hexagonal La2O3 (P-3m1), Ni on La's site, net spin 2 μB at charge -1 and 1 μB at charge -2, in a metastable form at charge -1
functional: HSE06
remark: it has rearranged away from the named sites
transition level above valence band (-1/-2): 3.27 eV
transition level below conduction band (-1/-2): 1.97 eV

zinc-blende CdTe (F-43m), Sn on Cd's site, in its lowest form at each charge
functional: r2SCAN
remark: not checked against measurements
transition level above valence band (+1/0): 0.68 eV
pressure coefficient of the transition level's height above the valence band (+1/0): 21 meV/GPa
pressure coefficient of the transition level's depth below the conduction band (+1/0): 59 meV/GPa
experiment: CdTe (F-43m): defect level below the conduction band 0.85 eV (for Sn, deep donor, Cd site)

Al8SbAs7 (F-43m), interstitial Mo, an ordered alloy
functional: r2SCAN with HSE06 band edges
remark: a lower state may be missing; less sure for a partly filled d or f shell
transition level above valence band (+1/0): 0.97 eV
transition level below conduction band (+1/0): 0.69 eV

ordered Hf₀.₅Zr₀.₅O₂ (P1̄), Pd_Hf center, alloy with ordered site occupancies
functional: HSE06
remark: less sure for a partly filled d or f shell; the host's gap may be too narrow
transition level above valence band (-2/-3): 4.24 eV
transition level below conduction band (-2/-3): 1.21 eV
transition level above valence band (-3/-4): 5.12 eV
transition level below conduction band (-3/-4): 0.33 eV

m-HfO₂, C_O-V_O complex, at O sites with 4 Hf neighbors (average 2.20 Å) and 3 Hf neighbors (average 2.08 Å), spin moment 0 μB in the +2 charge state and 1 μB in the +1 charge state, with the +1 charge state in a metastable structure
functional: DD-r2SCAN
remark: it has rearranged away from the named sites; one charge is never the lowest (negative U)
transition level above valence band (+2/+1): 4.92 eV
transition level below conduction band (+2/+1): 1.66 eV

Nb_N in free-standing monolayer h-BN
functional: r2SCAN+rVV10
remark: such values missed their lab check
transition level above valence band (+2/+1): -1.68 eV
transition level relative to the vacuum level (+2/+1): -7.72 eV

ordered In₀.₂₅Al₀.₇₅P (P4̄3m), Pd_In center, alloy with ordered site occupancies
functional: G0W0@r2SCAN + r2SCAN relaxation energies
remark: less sure for a partly filled d or f shell; a charge may not be stable; the host's gap may be too narrow; a doubtful quasiparticle; not converged with the cell's size; not checked against measurements
transition level above valence band (+2/+1): 0.24 eV

In3AlAs4 (P-43m), Pt on Al's site, an ordered alloy
functional: r2SCAN+rVV10 with HSE06 band edges
remark: spin-orbit coupling matters here, and is left out; less sure for a partly filled d or f shell; a charge may not be stable; a lower state may be missing
transition level above valence band (+2/+1): 0.13 eV
transition level below conduction band (+2/+1): 0.91 eV

alpha-Al2O3 (R-3c), C on Al's site next to Zn on Al's site, in its lowest form at each charge
functional: r2SCAN
remark: its two charges lie on unlike sites or axes; not checked against measurements
transition level above valence band (+1/0): 0.50 eV
pressure coefficient of the transition level's height above the valence band (+1/0): -1 meV/GPa
pressure coefficient of the transition level's depth below the conduction band (+1/0): 51 meV/GPa

Ga7AlAs8 (F-43m), Bi on Ga's site, an ordered alloy, on the 4a site with 4 As neighbours at a mean 2.46 Å
functional: r2SCAN with HSE06 band edges
remark: spin-orbit coupling matters here, and is left out
transition level above valence band (+1/0): 0.83 eV
transition level below conduction band (+1/0): 0.65 eV

an extra Ir atom in amorphous GeO2, mean over cells' lowest sites
functional: DD-PBE0 on r2SCAN geometries
remark: not checked against measurements; a learned potential made the glass
transition level above valence band (+3/+2): 3.08 eV
transition level above valence band (+2/+1): 3.38 eV
transition level above valence band (+1/0): 4.89 eV
transition level above valence band (0/-1): 5.04 eV

monoclinic Ga₂O₃, P_O center, 4-coordinate O site, mean O–Ga bond length 2.01 Å, spin-only moments 1 μB (charge +4) and 0 μB (charge +3)
functional: HSE06
remark: it has rearranged away from the named sites; one charge is never the lowest (negative U); the same atoms are lower as another defect; an unsure charge correction
transition level above valence band (+4/+3): 1.58 eV
transition level below conduction band (+4/+3): 2.63 eV

Al on Sn's site in free-standing monolayer SnO
functional: r2SCAN+rVV10+SOC
remark: such values missed their lab check
transition level above valence band (+1/0): 2.12 eV
transition level below conduction band (+1/0): 1.29 eV
transition level relative to the vacuum level (+1/0): -3.74 eV

diamond cubic Si, S_Si-Sn_Si complex, charge-state-specific ground-state geometry
functional: r2SCAN
transition level above valence band (+2/+1): 0.28 eV
pressure coefficient of the transition level's height above the valence band (+2/+1): -3 meV/GPa
pressure coefficient of the transition level's depth below the conduction band (+2/+1): -14 meV/GPa

rhombohedral BaTiO₃, Mn_Ti center
functional: HSE06
remark: less sure for a partly filled d or f shell; the carriers may be the host's own; a charge may not be stable; the host's gap is unsure; this method missed its lab check
transition level above valence band (-2/-3): 3.54 eV
transition level below conduction band (-2/-3): 0.62 eV

bromellite (BeO), Li_Be center, spin magnetic moments of 1 and 0 μB in charge states 0 and -1, respectively
functional: r2SCAN
remark: this method missed its lab check
transition level above valence band (0/-1): 0.35 eV
transition level below conduction band (0/-1): 8.20 eV

ordered Mg₀.₅Zn₀.₅O (Pmc2₁), Ag_Mg center, alloy with ordered site occupancies
functional: DD-RSH-CAM
remark: a charge may not be stable; less sure for a partly filled d or f shell; the host's gap may be too wide; this method missed its lab check
transition level above valence band (+2/+1): 1.08 eV
transition level below conduction band (+2/+1): 4.66 eV
transition level above valence band (+1/0): 1.95 eV
transition level below conduction band (+1/0): 3.79 eV
transition level above valence band (0/-1): 2.85 eV
transition level below conduction band (0/-1): 2.88 eV

B1 PbS, Pt_Pb center
functional: r2SCAN+rVV10 with HSE06 band edges
remark: spin-orbit coupling matters here, and is left out; less sure for a partly filled d or f shell; this method missed its lab check
transition level above valence band (0/-2): 0.35 eV
transition level below conduction band (0/-2): 0.45 eV

wurtzite CdSe (P63mc), Ir on Cd's site
functional: r2SCAN+rVV10 with HSE06 band edges
remark: spin-orbit coupling matters here, and is left out; less sure for a partly filled d or f shell
transition level above valence band (+1/0): 0.78 eV
transition level below conduction band (+1/0): 0.81 eV

rhombohedral LaAlO3 (R-3c), W on La's site
functional: HSE06
remark: spin-orbit coupling matters here, and is left out; less sure for a partly filled d or f shell; r2SCAN misplaces the host's 4f levels; a charge may not be stable; the host's gap may be too narrow
transition level above valence band (-1/-2): 5.28 eV
transition level below conduction band (-1/-2): 0.20 eV

wurtzite ZnO (P63mc), Tc on Zn's site, net spin 3 μB at charge +2 and 4 μB at charge +1, in a metastable form at charge +2
functional: DD-r2SCAN
transition level above valence band (+2/+1): 2.18 eV
transition level below conduction band (+2/+1): 1.17 eV

cubic diamond (C), Al_C-Mg_C complex, charge-state-specific ground-state geometry
functional: DD-r2SCAN
transition level above valence band (0/-1): 1.61 eV
pressure coefficient of the transition level's height above the valence band (0/-1): 1 meV/GPa
pressure coefficient of the transition level's depth below the conduction band (0/-1): 4 meV/GPa

rutile GeO₂ (P4₂/mnm), C_O center
functional: DD-RSH-CAM
remark: the host's gap may be too wide
transition level above valence band (+4/+2): 2.88 eV
transition level below conduction band (+4/+2): 2.31 eV
transition level above valence band (+2/0): 3.02 eV
transition level below conduction band (+2/0): 2.17 eV

Si2CN4 (Aea2), Ti on C's site
functional: r2SCAN with HSE06 band edges
remark: less sure for a partly filled d or f shell; the carriers may be the host's own; a charge may not be stable; the host's gap may be too narrow; this method missed its lab check
transition level above valence band (0/-1): 4.26 eV
transition level below conduction band (0/-1): 1.51 eV
transition level above valence band (-1/-2): 4.39 eV
transition level below conduction band (-1/-2): 1.38 eV